| Formula | Space group | Case | Theory | Theoretical band gap [eV] |
|---|---|---|---|---|
| La3Pt2Ge2 | Immm, #71 | using the La3Ni2Ge2 cell parameters | HSE03+SOC | 0.00 |
| Ti6CoCu | I4/mmm, #139 | - | r2SCAN+rVV10 | 0.00 |